DFT results

Within Meep, on r2SCAN+U with the gap of HSE06, Mn2V3O8 (space group C2/m, no. 12) is found to have a wire-grid extinction ratio at 193 nm of 33.9 dB and a wire-grid transmittance at 193 nm of 29 %.
Li2PdGa (space group F-43m, no. 216) was studied in Meep, on r2SCAN, where its wire-grid extinction ratio at 193 nm equals 9.0 dB and its wire-grid transmittance at 193 nm equals 22 %.